First-principles data

| crystal | symmetry | case | functional | remark | result |
|---|---|---|---|---|---|
| PdNiGa | P4/nmm | Ag substituting for Pd, 1 in 8 | DFT-r2SCAN | - | DOS within ~0.4 eV of EF 0.552 states/eV per atom |
| tetragonal vanadyl molybdate | #85 | substitutional tungsten impurity at the molybdenum site, 1 in every 4 substituted | DFT-PBEsol | doubtful | total spin moment ms of the cell 2.146 Bohr magnetons |
| Hf2Ni2Zn3 | C2/m | (100) surface, 8.2 Å film | vdW-DF-C09 | - | DOS within ~0.2 eV of EF 0.767 states/eV per atom |
| monoclinic Cd4HfSnO8 | #10 | neutral cadmium vacancy (site 2 of 2), 28-atom cell, μi = μi(pure element) | DFT-PBEsol | - | energy of formation 4.52 eV |
| monoclinic CsLiMgS2 | #12 | substitutional phosphorus impurity at the sulfur site (5-fold site), 1 in every 12 substituted | r2SCAN+rVV10 | - | substitutional energy 3.46 eV |
| CrB-type LaGa | - | (100) slab, t_film = 4.5 Å | DFT-HSE06 | - | DOS within ~0.2 eV of EF 1.022 states/eV per atom |
| La2NiPtO6 | C2/m | Ga substituting for Ni, 1 in 4 | DFT-HSE06 | not the ground state; doubtful: the k-mesh, or the interpolation on it, may be too coarse | computed ε(lowest unoccupied) − ε(highest occupied) 0.164 eV |
| tetragonal Ir2CuZn | #99 | (110) slab, t_film = 3.8 Å | DFT-r2SCAN | - | WF 4.93 eV |
| tetragonal Y2Pd2In | #127 | (100) slab, t_film = 15.3 Å | DFT (LDA) | doubtful | DOS within ~0.2 eV of EF 0.628 states/eV per atom |
| ordered In0.5Ga0.5Te | - | substitutional lead impurity at the indium site in a sheet, 1 in every 9 substituted | vdW-DF-cx | doubtful: it includes the strain energy of another functional's geometry | substitutional energy 1.11 eV |
| tetragonal ScNb2Rh9 | #123 | substitutional platinum impurity at the rhodium site (site 4 of 4), Pt doping level: 2.78% | DFT-r2SCAN | - | DOS within ~0.4 eV of EF 0.734 states/eV per atom |
| hexagonal Y3InO | #194 | - | OFR2 | - | DOS within ~0.4 eV of EF 0.831 states/eV per atom |
| tetragonal MgSnP | #129 | (100) slab, t_film = 17.5 Å | DFT (LDA) | - | WF 4.08 eV |
| CoSn4 | I41/acd | - | r2SCAN+rVV10 | - | formation energy from the elements 0.03 eV/atom |
| rhombohedral ordered TiNiGe0.5Si0.5 | #160 | substitutional platinum impurity at the nickel site (next to 1 Ge, 3 Si and 4 Ti), 1 in every 8 substituted | DFT-PBEsol | - | computed largest Eg near the Fermi energy 0.532 eV; computed ε(lowest unoccupied) − ε(highest occupied) 0.532 eV |
| orthorhombic AuAg | #51 | (001) slab, t_film = 5.0 Å | vdW-DF-cx | doubtful | WF 5.05 eV |
| AlBiO4 | Cmmm | - | BLYP | - | computed largest Eg near the Fermi energy 2.332 eV; computed ε(lowest unoccupied) − ε(highest occupied) 0.000 eV |
| tetragonal FrLiMgTe2 | #119 | - | HISS | - | computed band gap 3.44 eV |
| cubic NiAl12 | #204 | (001) slab, t_film = 3.7 Å | DFT-r2SCAN | - | surface formation energy 1.03 J/m2 |
| Hf3Cu2Al7 | C2/m | Ag substituting for Cu, 1 in 6 | DFT-HSE06 | - | DOS within ~0.4 eV of EF 0.291 states/eV per atom |
| orthorhombic ScZr2PdCu2Al3 | #38 | substitutional gold impurity at the palladium site, 1 in every 4 substituted | DFT-r2SCAN | - | cell length a 4.056 Å; lattice parameter b 11.39 Å; lattice parameter c 6.623 Å; avg. dopant–NN distance (9 neighbors) 2.705 Å; volume change per atom 0.452 % |
| CoPtSe4 | - | neutral selenium antisite on the cobalt site in a sheet, 36-atom cell, μi = μi(pure element) | SevenNet-0 (machine-learned potential) | - | energy of formation 1.32 eV |
| cubic HfGe | #225 | - | DFT-HSE06 | - | DOS within ~0.4 eV of EF 0.163 states/eV per atom |
| tetragonal Ta8W | #139 | - | r2SCAN+SOC | - | DOS within ~0.2 eV of EF 1.163 states/eV per atom |
| RbMg3CdP3 | Pmm2 | - | DFT-PBEsol | - | cell volume per atom 23.9 Å³ per atom |
| triclinic Mn3AlTe6 | #1 | substitutional antimony impurity at the tellurium site (next to 5 Mn), 1 in every 18 substituted | DFT-PBEsol | - | cell length a 3.938 Å; lattice parameter b 6.853 Å; lattice parameter c 9.614 Å; avg. dopant–NN distance (5 neighbors) 2.711 Å; volume change per atom -0.260 % |
| trigonal Pd2Te3 | #164 | (10-10) slab, t_film = 14.2 Å | HISS | - | computed band gap 0.00 eV |
| half-Heusler ZrNiGe | - | (110) slab, t_film = 8.2 Å | rVV10 | doubtful: it includes the strain energy of another functional's geometry | surface formation energy 2.20 J/m2 |
| monoclinic TiWSi4 | #12 | (001) slab, t_film = 14.1 Å | WC | doubtful: it includes the strain energy of another functional's geometry | surface formation energy 1.59 J/m2 |
| monoclinic AsOF | #9 | - | DFT (LDA) | - | computed largest Eg near the Fermi energy 4.016 eV; computed ε(lowest unoccupied) − ε(highest occupied) 4.016 eV |
| ullmannite-type IrBiSe | - | - | HSEsol | - | absorption edge at α = 10 μm⁻¹ 1.712 eV; reflectance R at λ = 589 nm 53.70 %; optical constant n at 589 nm 6.024; imaginary refractive index (589 nm) 1.646; optical constant n at 193 nm 1.709; imaginary refractive index (193 nm) 2.352 |
| trigonal Rb2LiAlF6 | #164 | - | SevenNet-l3i5 (machine-learned potential) | - | cell volume per atom 15.7 Å³ per atom |